compound, case, method, remark, ⁷¹Ga quadrupolar coupling constant C_Q [MHz]
amorphous InGaZnO4, "Ga atom (bonded to 4 O; 3.93 Å from the defect) at interstitial H (charge -1; as a hydroxyl; nearest metals Ga at 2.4 Å, Zn at 2.7 Å, In at 2.7 Å, Ga at 2.9 Å and Ga at 3.0 Å)", HSE06 on r2SCAN geometries, "such values missed their lab check; a learned potential made the glass; metals trap two of the electrons, and in HSE06 such forms are almost never as stable as charge +1; includes a lasting rearrangement of the glass", 16.7